DFT results

Calculations on dihafnium sulfide [No. 63] with SCAN+rVV10 (remark: doubtful: the average over energy may be far from the value at the Fermi level itself, and can even change the other way) yield a near-Fermi-level density of states (DOS, window half-width ≈ 0.4 eV) of 0.443 states/eV per atom.
With DFT (LDA), we obtain for Sr6RhPt [P-31c] a near-Fermi-level density of states (DOS, window half-width ≈ 0.4 eV) of 0.626 states/eV per atom.
Calculations on a neutral molybdenum vacancy defect (Vac_Mo) in CaMo2O4 [No. 63] (42 atoms/cell) with DFT-r2SCAN yield a near-Fermi-level density of states (DOS, window half-width ≈ 0.4 eV) of 0.357 states/eV per atom.
Calculations on a neutral germanium vacancy defect (Vac_Ge) in Sr2Ga2Ge [No. 12] (30 atoms/cell) with DFT-PBEsol yield a near-Fermi-level density of states (DOS, window half-width ≈ 0.4 eV) of 0.498 states/eV per atom.
Calculations on chlorine at the sulfur position (Cl_S) (next to 3 Ta) in TaSn2S2Se4 [No. 156] (site fraction 1/8) with rVV10 (remark: doubtful: the average over energy may be far from the value at the Fermi level itself, and can even change the other way) yield a near-Fermi-level density of states (DOS, window half-width ≈ 0.4 eV) of 0.271 states/eV per atom.
Calculations on Hf4InSn [No. 124] with DFT-PBEsol yield a near-Fermi-level density of states (DOS, window half-width ≈ 0.4 eV) of 0.784 states/eV per atom.
Calculations on Zr5Pb3 [No. 193] with v2-sregTM yield a near-Fermi-level density of states (DOS, window half-width ≈ 0.4 eV) of 0.706 states/eV per atom.
With DFT-HSE06, we obtain for face-centered cubic palladium a near-Fermi-level density of states (DOS, window half-width ≈ 0.4 eV) of 1.414 states/eV per atom.